[DD-RSH-CAM] zinc-blende indium monophosphide, Moᵢ (remark: a lower state may be missing; a further charge may be stable; this method missed its lab check): lower limit of the stable charge states = 0.00 e
[detailed balance with unit sticking on RPBE//rev-vdW-DF2] HCN adsorbed on Ir(111) (remark: the same calculation in rev-vdW-DF2 missed its lab check on binding energies): log10(k_des/s⁻¹) at 200 °C = 10.3, log10(k_des/s⁻¹) at 300 °C = 11.5, log10(k_des/s⁻¹) at 400 °C = 12.3